Computed values

Crystal; Functional; Remark; Minimum energy thermochemically required for the reaction at 0 K [eV]
gas-phase dissociative electron attachment e⁻ + InMe(SH) → In(SH)⁻ + CH3; PBE0-D3(BJ)//ωB97X-D3(BJ); not checked against measurements; 0.34
H-loss channel forming HfF⁻ in DEA to gaseous HfHF; r2SCAN-D4//ωB97X-D3(BJ); not checked against measurements; 2.52
F-loss channel forming MoHF2⁻ in DEA to gaseous MoHF3; CCSD(T)//ωB97X-D3(BJ); not checked against measurements; 3.78
the gas-phase dissociative ionization e⁻ + Si(iBu)F3 → SiF3⁺ + iBu + 2 e⁻; r2SCAN-D4//ωB97X-D3(BJ); not checked against measurements; 13.13
the gas-phase dissociative electron attachment e⁻ + SiMe3I → SiMe2I + CH3⁻; r2SCAN-D4//ωB97X-D3(BJ); not checked against measurements; 3.68
the gas-phase dissociative electron attachment e⁻ + GaHBr2 → GaHBr + Br⁻; r2SCAN-D4//ωB97X-D3(BJ); not checked against measurements; 0.38
ion-pair production in the gas phase (e + GaOF → GaO⁺ + F⁻ + e); r2SCAN-D4//ωB97X-D3(BJ); not checked against measurements; 11.31
gas-phase dissociative ionization e⁻ + TiCl(OEt) → Ti(OEt)⁺ + Cl + 2 e⁻; PBE0-D3(BJ)//ωB97X-D3(BJ); not checked against measurements; 11.24